DFT results

LiNi₂O₄ (Imma, no. 74) by r2SCAN+U => nearest-neighbour Ni–O distance 1.86 Å, nearest-neighbour Li–O distance 1.92 Å
Co₈In (I4/mmm, no. 139) by r²SCAN => shortest Co–Co bond length 2.36 Å, nearest-neighbour Co–In distance 2.65 Å
CuOsCl₆ (C2/m, no. 12) by r2SCAN+rVV10 => nearest-neighbour Os–Cl distance 2.27 Å, nearest-neighbour Cu–Cl distance 2.28 Å
Na₄CoBr₆ (Cc, no. 9) by r2SCAN+U+rVV10 => nearest-neighbour Co–Br distance 2.39 Å, nearest-neighbour Na–Br distance 2.78 Å
Fr₂SeCl₆ (Fm3̄m, no. 225) by r2SCAN+rVV10 => nearest-neighbour Se–Cl distance 2.43 Å, nearest-neighbour Fr–Cl distance 3.67 Å
Ni2RhPd (Pmmm) by r²SCAN => shortest Ni–Ni bond length 2.56 Å, nearest-neighbour Ni–Rh distance 2.57 Å, nearest-neighbour Ni–Pd distance 2.63 Å
Ta₂Pd₃Se₈ (Pbam, no. 55) by r²SCAN => nearest-neighbour Pd–Se distance 2.45 Å, nearest-neighbour Ta–Se distance 2.55 Å
CrCmO₄Cl (C2/m, no. 12) by r²SCAN => nearest-neighbour Cr–O distance 1.61 Å, shortest Cm–O bond length 2.38 Å, shortest Cm–Cl bond length 2.76 Å
Pb₃Zn₃V₂PoO₁₄ (P321, no. 150) by r²SCAN => nearest-neighbour V–O distance 1.68 Å, nearest-neighbour Zn–O distance 1.93 Å, nearest-neighbour Po–O distance 2.04 Å, nearest-neighbour Pb–O distance 2.36 Å
Y₁₂Fe₆Sn (Im3̄, no. 204) by r²SCAN => shortest Fe–Fe bond length 2.18 Å, nearest-neighbour Y–Fe distance 2.77 Å, nearest-neighbour Y–Sn distance 3.49 Å
La₄CoPt₃ (Pmm2, no. 25) by r²SCAN => nearest-neighbour Co–Pt distance 2.94 Å, nearest-neighbour La–Co distance 2.94 Å, shortest Pt–Pt bond length 3.00 Å, nearest-neighbour La–Pt distance 3.04 Å
Pb₂Te₂O₇ (Cm, no. 8) by r²SCAN => nearest-neighbour Te–O distance 1.85 Å, nearest-neighbour Pb–O distance 2.44 Å
Sr₂MgCu₂Zn (Ibam, no. 72) by r²SCAN => nearest-neighbour Cu–Zn distance 2.57 Å, nearest-neighbour Mg–Cu distance 2.69 Å, nearest-neighbour Sr–Cu distance 3.12 Å
Sr₂Ca₃Pd₂ (C2/m, no. 12) by r²SCAN => nearest-neighbour Ca–Pd distance 2.97 Å, nearest-neighbour Sr–Pd distance 3.14 Å
Ca₂AuSn (P4/mmm, no. 123) by r²SCAN => nearest-neighbour Ca–Au distance 3.23 Å, nearest-neighbour Ca–Sn distance 3.23 Å
Pt2SbS4 (I41/a) by r²SCAN => nearest-neighbour Pt–S distance 2.30 Å, nearest-neighbour Sb–S distance 2.77 Å
SrAgBiSe3 (P21/m) by r2SCAN+rVV10 => nearest-neighbour Ag–Se distance 2.72 Å, nearest-neighbour Bi–Se distance 2.89 Å, nearest-neighbour Sr–Se distance 3.16 Å
Na₃Np₃GeS₈ (R3̄m, no. 166) by r²SCAN => nearest-neighbour Ge–S distance 2.70 Å, nearest-neighbour Np–S distance 2.73 Å, nearest-neighbour Na–S distance 2.90 Å
LaPtAl₄Ge₂ (R3̄m, no. 166) by r²SCAN => nearest-neighbour Pt–Al distance 2.52 Å, nearest-neighbour Al–Ge distance 2.60 Å, nearest-neighbour La–Ge distance 3.09 Å
Cu3Au-type ZrIr₃ by r²SCAN => nearest-neighbour Zr–Ir distance 2.80 Å
Bi₂Ga₂Cr₂O₉ (Pbam, no. 55) by r2SCAN+U => nearest-neighbour Ga–O distance 1.80 Å, nearest-neighbour Cr–O distance 1.95 Å, nearest-neighbour Bi–O distance 2.14 Å
C₈H₅NOS₂ (Pna2₁, no. 33) by r2SCAN+rVV10 => nearest-neighbour C–H distance 1.08 Å, nearest-neighbour C–O distance 1.21 Å, nearest-neighbour C–N distance 1.33 Å, shortest C–C bond length 1.35 Å, nearest-neighbour C–S distance 1.72 Å
La₂Zr₃Sn₄ (P2₁/c, no. 14) by r²SCAN => nearest-neighbour Zr–Sn distance 2.90 Å, nearest-neighbour La–Sn distance 3.20 Å
RbIn₂NpI₆ (R3, no. 146) by r2SCAN+rVV10 => nearest-neighbour Np–I distance 3.10 Å, nearest-neighbour In–I distance 3.39 Å, nearest-neighbour Rb–I distance 3.55 Å
CaRhIrO₆ (P3̄1c, no. 163) by r²SCAN => nearest-neighbour Ir–O distance 1.94 Å, nearest-neighbour Rh–O distance 1.97 Å, nearest-neighbour Ca–O distance 2.37 Å
CdSn₄(PO₄)₆ (R3̄, no. 148) by r²SCAN => nearest-neighbour P–O distance 1.52 Å, nearest-neighbour Sn–O distance 2.00 Å, nearest-neighbour Cd–O distance 2.42 Å
TlU2Se6 (Immm) by r2SCAN+rVV10 => shortest Se–Se bond length 2.71 Å, nearest-neighbour U–Se distance 2.88 Å, nearest-neighbour Tl–Se distance 3.35 Å
Cs2RbKI4 (P2/m) by r2SCAN+rVV10 => nearest-neighbour K–I distance 3.57 Å, nearest-neighbour Rb–I distance 3.63 Å, nearest-neighbour Cs–I distance 3.78 Å
Ba₂Mg₅Ag₅ (Pmmm, no. 47) by r²SCAN => shortest Ag–Ag bond length 2.87 Å, nearest-neighbour Mg–Ag distance 2.88 Å, nearest-neighbour Ba–Ag distance 3.49 Å
In₂GaBr₃ (Immm, no. 71) by r2SCAN+rVV10 => nearest-neighbour Ga–Br distance 3.09 Å, nearest-neighbour In–Br distance 3.22 Å
Ni7AlSb2P2 (I4/mmm) by r²SCAN => nearest-neighbour Ni–P distance 2.18 Å, nearest-neighbour Ni–Al distance 2.52 Å, shortest Ni–Ni bond length 2.52 Å, nearest-neighbour Ni–Sb distance 2.57 Å
Tl₂BaCeF₈ (Pmmm, no. 47) by r²SCAN => nearest-neighbour Ce–F distance 2.21 Å, nearest-neighbour Ba–F distance 2.61 Å, nearest-neighbour Tl–F distance 2.67 Å